r2SCAN ΔSCF on r2SCAN+rVV10 geometries gives an N atom (in C2H8NSi; bonded to 2 C and Si; accepting an H bond from O) of the adsorbed product of the step O-SiH(NMe2)2* → O-SiH2(NMe2)* + MeN=CH2 (earlier: SiH(NMe2)3 binds at O-H and loses NMe2 as HNMe2) on non-crystalline SiO2 carrying 4.1 OH per nm² of surface (coverage 0.69 × 10¹⁴ cm⁻²) (remark: its lab check passed, but had no case like this; one small patch, and a learned potential made the glass; the surface is metastable, as it has a lower form; the product may have lower forms) a N 1s core-electron binding energy (CEBE) from the adsorbate-free substrate's vacuum level on a scale anchored to one measured line of 404.83 eV.
DLPNO-CCSD(T)/CBS//B3LYP-D4 plus ωB97M-V/SMD solvation gives the splitting of Ge(OH)3-H at the Ge-H bond by F⁻ under aqueous conditions (associative pathway, 3 additional explicit waters, etchant concentration 1 mol/L) (remark: this method missed its lab check; ωB97M-V's barriers for Ge and SiGe are far above those from measured etch rates) a maximum Gibbs energy rise from the reactants or any minimum to a later transition state at 25 °C of 160.1 kJ mol⁻¹ and a base-10 logarithm of the per-bond Eyring rate in s⁻¹ at 25 °C and an etchant concentration of 1 mol L⁻¹ of -15.3.
scalar-relativistic Hartree-Fock gives a neutral C atom interacting with a neutral Hf atom in vacuum (vs. E_cm, classical scattering on the repulsive part of V(r), lowest state found) (remark: not checked against measurements) a momentum-transfer cross section at 100 eV of 2.59 Å², a momentum-transfer cross section at 300 eV of 1.56 Å², a momentum-transfer cross section at 1000 eV of 0.776 Å² and a momentum-transfer cross section at 3000 eV of 0.362 Å².
LAK on r2SCAN geometries gives a Ga atom (bonded to 4 O; 3.54 Å from the defect) at an O vacancy holding two H (charge 0; as two H on metals; the missing O was bonded to 2 In, 1 Ga and 1 Zn; nearest metals In at 2.0 Å, Ga at 2.3 Å, In at 2.5 Å, Zn at 2.5 Å and Zn at 3.4 Å) in amorphous InGaZnO4 of low density (4.75 g/cm³) (remark: such values missed their lab check; a learned potential made the glass; the sign means little, as η is near 1) a ⁷¹Ga quadrupolar coupling constant C_Q of -18.1 MHz.
r2SCAN+rVV10 gives an inhibitor layer of butylamine (bound by BuNH2 → C4H10N* + ½ H2) on clean Mo(110) (in-plane cell area 1.54 nm²) (remark: this method missed its lab check on layers' densities and losses) a reaction energy per added molecule from 0 to 0.7 per nm² of -1.77 eV, a reaction energy per added molecule from 0.7 to 1.3 per nm² of -1.65 eV, a reaction energy per added molecule from 1.3 to 2 per nm² of -1.64 eV, a reaction energy per added molecule from 2 to 2.6 per nm² of -1.64 eV, a reaction energy per added molecule from 2.6 to 3.3 per nm² of -1.64 eV and a reaction energy per added molecule from 3.3 to 3.9 per nm² of -1.69 eV.
r2SCAN + T-matrix and Boltzmann transport predicts that O on As's site in zinc-blende InAs [F-43m] (charge +1, no free-carrier scattering, 1e20 defects/cm³) (remark: this method missed its lab check on dopants that give free carriers; the defect's scattering is probably a little low; the host's gap nearly or wholly closes in this functional; rough, as an atom is too loosely held to be harmonic) has a κ_L reduction at room temperature of 67 % and an increase in inverse thermal conductivity at room temperature of 82 m K/kW.
r2SCAN+rVV10//rev-vdW-DF2 predicts that the reaction CH3CH2CH2CH3* → CH3CH2CH2CH2* + H* on Rh(111) (remark: the same calculation in rev-vdW-DF2 missed its lab check; the slab's lower magnetic state isn't used) has an E_a from the adsorbed reactant of 0.62 eV and an apparent activation energy relative to the gas-phase reactant of -0.13 eV.
r2SCAN + transition-state theory with r2SCAN vibrations predicts that the Ta vacancy on Si-terminated CuAl2-type Ta2Si(211) (ideal cut) (remark: this method missed its lab check on pure metals' adatoms; may include the magnetism of the slab's underside; uses lower magnetic states in which it wasn't relaxed; another, rearranged cut of this plane is lower; this ideal face wouldn't be stable in equilibrium) has a log10 D_defect (cm²/s) at 300 °C, ∥ [-111] of -17.0.
r2SCAN meta-GGA predicts that an In atom (neighbours O at 2.02, 2.12, 2.14, 2.17 and 2.26 Å; nearest metal Zn at 3.02 Å) in amorphous In-Ga-Zn-O (In:Ga:Zn = 1:1:4) (quenched sample no. 2, free of defects) (remark: not checked against measurements; a learned potential made the glass) has a ΔE_B(In 1s, initial state) with respect to the pristine-film In average of -0.24 eV.
PBEsol on r2SCAN geometries gives amorphous TaN with one Ta atom replaced by W (avg. over sites) (remark: not checked against measurements; a learned potential made the glass; some hops don't start from their lowest state; some hops differ from the host atom's; sites were chosen for an easy hop of the host's atom) a defect-pair binding energy with a neighbouring V_Ta (positive: attractive, negative: repulsive) of -0.18 eV and a vacancy-hop activation energy relative to Ta self-diffusion (migration barrier difference minus binding energy) of 0.02 eV.
HSE06-D3(BJ)//r2SCAN+rVV10 gives the reaction PH3(g) → PH2* + H* (dissociative adsorption) at two neighbouring rebonded atoms at a step's foot (bare Si and bare Si) on clean Si(001)-(2×1) with rebonded SB steps (in-plane supercell area 4.73 nm²) (remark: not checked against measurements; a structure isn't fully relaxed; other bonds change too; the steps were kept buckled, though a level form with spins is lower in some methods) an overall reaction energy, from the separated reactants to the product of -2.64 eV.
r2SCAN+rVV10//rev-vdW-DF2 predicts that cyclo[CH(O)CH2CH2CHCHCH2CH2CH]* → cyclo[CCH(O)CH2CH2CHCHCH2CH2]* + H* on Ir(111) (remark: the same calculation in rev-vdW-DF2 missed its lab check) has an E_a from the adsorbed reactant of 0.18 eV.
DFT-LDA gives wurtzite-structure AlN with 16.7% of its cation sites occupied by Sc ((0001) film with ε_xx = ε_yy = +2% in the film plane, one Al40Sc8N48 SQS supercell, all dipoles reversed together via the layered hexagonal structure) (remark: the same calculation in r2SCAN+rVV10 missed its lab check; real films switch at far lower fields) an E_c (intrinsic, max. path slope, forward) of 18.0 MV/cm and a backward intrinsic coercive field (maximum-slope estimate from the switching path) of 18.0 MV/cm.
r2SCAN meta-GGA gives the Cu_Hf defect in ordered Hf0.5Zr0.5O2 [No. 7] (ordered alloy, lowest-energy configuration for each charge state) (remark: the supercell may bias an open shell's anisotropy; not checked against measurements) a formation energy shift per percent of tensile biaxial (001) strain, q = -2, at E_F = E_V of 38 meV/% and a first derivative of the defect formation energy with respect to tensile strain, [100] uniaxial stress, q = -2, Fermi level pinned at the top of the valence band of 38 meV/%.
RPA on r2SCAN's orbitals gives an added K atom in a-Si4O5N2 (charge state q = +1, arithmetic mean over cells) (remark: not checked against measurements; a learned potential made the glass; from 1 of 2 cells) a change from r2SCAN in the barrier to migrate 10 Å from the lowest site of -0.02 eV.
r2SCAN+rVV10 with PBEsol's Born charges and ε∞ gives a (001) superlattice composed of the perovskites SrTiO3 and BaTiO3 (2 and 2 cation planes in turn, stress-free, space group Cm, pseudocubic axes a ≤ b, single domain at 0 K and fixed strain) (remark: this method missed its lab check; functionals disagree over twofold along one direction; the cell is polar, so this may be a frozen ferroelectric's response; omits the quantum motion that keeps real SrTiO3 non-polar) a lowest eigenvalue of ε(0) of 52.9, an intermediate principal value of the static permittivity tensor of 113 and an ε_static (largest eigenvalue) of 147.